Simulation summary

amorphous In-Ga oxide (In:Ga = 2:1), In atom (bonded to 5 O at 2.08 to 2.24 Å), defect-free, quenched sample 1 | r2SCAN with semicore states (remark: such values missed their lab check, which had only other elements; a learned potential made the glass) | quadrupole coupling C_Q of ¹¹⁵In 212 MHz
amorphous In-Ga-Zn oxide (In:Ga:Zn = 4:1:1), In atom (bonded to 6 O at 2.11 to 2.30 Å), defect-free, quenched sample 2 | r2SCAN meta-GGA (remark: such values missed their lab check, which had only other elements; a learned potential made the glass) | quadrupole coupling C_Q of ¹¹⁵In -142 MHz | field-gradient asymmetry η 0.75